DFT results

HSE06 run on Na₂Se₅ (No. 12), shear strain of +0.75% between the [001] and [010] directions finished: calculated E_g = 1.11 eV
PBEsol run on KPrCdSe3 (Cmcm) finished: density of electronic states g(E) within roughly 0.4 eV on either side of the Fermi level = 0.931 states/eV per atom, spin polarization around the Fermi energy = 99.99 %, largest local magnetic moment (spin contribution) = 2.034 Bohr magnetons
PBEsol run on WRu2Pt (Amm2), -1% biaxial strain in the (001) plane finished: mean atomic volume = 14.2 A^3/atom
PET-OMat-S (machine-learned potential) run on hafnium zirconate (No. 115), +2.4% biaxial strain parallel to (001) finished: elastic strain energy = 21.58 meV/atom, mean in-plane stress (negative in compression) = 12.10 GPa
HSE06 run on K₄Au₂PBi (No. 38), uniaxial [100] strain of +2%, laterally clamped finished: average electron effective mass = 0.40 m₀
PBEsol run on MgCrRh₂ (No. 123) (remark: without LO-TO splitting) finished: highest Γ-point phonon frequency = 315 1/cm
HSEsol run on Hf₂Te (No. 12), +2% biaxial strain parallel to (001) finished: calculated E_g = 0.00 eV
SOGGA11 run on Sr2PdH4 (I4/mmm), on the lattice of Ca2PdH4 finished: G_Hill = 31.69 GPa, polycrystalline Young's modulus (Hill) = 81.83 GPa, c11 = 108.6 GPa, c12 = 44.95 GPa, c13 = 46.36 GPa